First-principles data

Q: What does CCSD(T)//PBE0-D3(BJ) give for the gas-phase reaction ZrCp2Et2 → ZrCp2HEt + C2H4 (remark: not checked against measurements)?
A: The ΔH_rxn at 298 K is 93.7 kJ mol⁻¹.

Q: What does ωB97X-D3(BJ) give for gaseous ZnEt(OMe) (name: ethyl(methoxo)zinc)?
A: The net Hirshfeld charge on the Zn atom is 0.55 e, the charge on the ethyl moiety from Hirshfeld population analysis is -0.19 e and the net Hirshfeld charge on the methoxide ligand is -0.36 e.